Calculated properties

| formula | system | theory | remark | energy to move a solute from an interstitial site in bulk IrAl to the IrAl fracture surface (negative if bound) [eV] |
|---|---|---|---|---|
| interstitial H at the metastable form of the coincidence interface of IrAl(110) with O-terminated α-quartz SiO2(0001) | one solute atom per 1.27 nm², matched at 10:6 surface cells, rotated by 0°, SiO2 strained by 1.4% and -0.6% | r2SCAN | not checked against measurements; an idealized interface, with no sites tried inside the SiO2; the partner has distorted; the clean interface may be only metastable; the host has moments that may be an artifact; the conductor would break within itself first; the fracture surfaces are metastable; the bare oxygen-rich face may have a lower form | -2.44 |